| Formula | Symmetry | Case | Functional | Result |
|---|---|---|---|---|
| Ta3VO8 | Cmmm | neutral Ta vacancy (site 2 of 2), 24-atom cell | WC | density of states within about 0.4 eV of the Fermi level 0.247 states/eV per atom; spin polarisation near the Fermi level 79.65 %; net spin moment of the cell 2.991 μB; largest spin moment on one atom 1.249 μB |
| trigonal ordered Hf0.5Zr0.5N | P-3m1, No. 164 | V_N^0 center (next to 3 Hf and 3 Zr), 32-atom supercell, referenced to the pure elements | PET-OMat-S (machine-learned potential) | formation energy 3.5 eV |